Calculated properties

Compound & Space group & Case & Method & Remark & Result \\
\hline
two-atom system of uncharged N and Cr in free space & - & pair energy minus the sum of the isolated-atom energies, lowest state found & scalar-relativistic PBE0 & not checked against measurements & potential energy of interaction with the atoms 0.35 Å apart 1000.0 eV; potential energy of interaction with the atoms 0.4 Å apart 720.9 eV; potential energy of interaction with the atoms 0.45 Å apart 527.9 eV; potential energy of interaction with the atoms 0.5 Å apart 385.6 eV; potential energy of interaction with the atoms 0.6 Å apart 205.1 eV; potential energy of interaction with the atoms 0.7 Å apart 108.3 eV \\
B substituting for Si at the coincidence interface of Si-terminated CoSi2(111) with Si-terminated 3C-SiC(111) & - & one solute atom per 1.10 nm², matched at 9:13 surface cells, rotated by 13.9°, SiC strained by 1.5% and 1.5% & RPBE & not checked against measurements; an idealized interface, with no sites tried inside the SiC; the solute relaxes over 1 Å off that site & lowest segregation energy, referenced to a substitutional site in bulk CoSi2 (negative values favour segregation) -0.87 eV \\
PtAl & P213 & freestanding 2.93 nm thick membrane with (100) surface orientation, made, 24 atomic layers, both surfaces Al/Pt-terminated and cleaved 0.92 Å above the next Al/Pt layer & DFT (r2SCAN) & - & optimized spacing between layers 1 and 2, counted from the top surface 0.731 Å; optimized spacing between layers 2 and 3, counted from the top surface 1.616 Å; optimized spacing between layers 3 and 4, counted from the top surface 0.859 Å \\
gas-phase abstraction Ru(C2H5)Cp(CO)2 + H → Ru(CH3CH)Cp(CO)2 + H2 & - & - & PW6B95-D3(BJ)//ωB97X-D3(BJ) & the same calculation in ωB97M-V missed its lab check on activation energies & 298 K activation enthalpy for the doublet channel measured from the separated-reactant asymptote 5.9 kJ/mol \\
gas-phase reaction WO2F2 + SiH4 → WO2HF + SiH3F & - & - & ωB97M(2)//PBE0-D3(BJ) & not checked against measurements & single-step enthalpy of the transition state relative to separated reactants at 298 K 59.5 kJ/mol \\
bare Si(001)-2×1 & - & band of the rock of SbH2 bonded to Si (one mode per cell) at the reacting site after the step SbH3(g) → SbH2* + H* (at the two atoms of one dimer (bare Si and bare Si)), cell covering 2.4 square nanometres & rev-vdW-DF2 & not checked against measurements; the product may have lower forms & absolute IR intensity A per cell (E-field perpendicular to the surface) 4.5 km/mol \\
wurtzite Ga0.75Sc0.25N with Gd on 16.7% of the cation sites & - & stress-free, one quasi-random Ga28Sc12Gd8N48 cell, uniform polarization reversal through the layered hexagonal structure & r2SCAN+rVV10 & - & switched charge density along c divided by two (Ps) 104.4 μC/cm²; mean anion–cation relative displacement 1.121 Å; effective charge per anion over the polarisation reversal path -3.03 e \\
amorphous InGaZnO_x (In/Ga/Zn molar ratio 1/1/4) & - & O atom (bonded to 1 In and 4 Zn; 3.12 Å from the defect) at an O vacancy holding one H (charge -1; as H on metal; the missing O was bonded to 1 In, 1 Ga and 2 Zn; nearest metals Zn at 1.6 Å, In at 1.6 Å, Zn at 2.1 Å, Zn at 2.4 Å and Ga at 2.9 Å) & LAK on r2SCAN geometries & such values missed their lab check; a learned potential made the glass; it may ionize in a larger cell; metals trap two of the electrons, and in HSE06 such forms are almost never as stable as charge +1 & C_Q (e²qQ/h) of ¹⁷O -2.38 MHz \\
an O vacancy holding one H in amorphous In-Ga-Zn oxide (In:Ga:Zn = 2:1:2) & - & charge -1, with H bonded to In at 1.84 Å, Zn at 2.12 Å, In at 2.30 Å, and 2.45 Å from the nearest O & DFT (r2SCAN) & a learned potential made the glass; this method's wavenumbers just missed their lab check & wavenumber of the stiffest harmonic H mode 1361 1/cm; Bader charge of H -0.46 e \\
C2H2 adsorbed on Si-terminated CoSi2(111) & - & - & detailed balance with unit sticking on rev-vdW-DF2 & this method missed its lab check on binding energies & base-10 logarithm of the desorption rate constant in s⁻¹ at 200 °C -8.4; base-10 logarithm of the desorption rate constant in s⁻¹ at 300 °C -3.9; base-10 logarithm of the desorption rate constant in s⁻¹ at 400 °C -0.8 \\
polar orthorhombic (Pca21) ZrO2 with La on 6.25% of the cation sites and Mo on 3.12% of the cation sites & - & stress-free, one quasi-random Zr29La2MoO64 cell, single domain, axis 1 the long one and 3 along the polarization as counted from fluorite & hybrid DFT (HSE06) & not checked against measurements & d33 -1.5 pm/V; d31 -7.1 pm/V; d32 -2.4 pm/V; d15 -6.7 pm/V; d24 8.0 pm/V; piezoelectric strain coefficient d33,f of a laterally clamped film, along c -3.96 pm/V \\
TiNCl* dissociation into TiCl* and N* on the N/Ti-terminated TiN(100) surface & - & - & optB88-vdW//rev-vdW-DF2 & this method puts whole depositions too far uphill & reaction energy at infinite separation of the adsorbed species 3.04 eV \\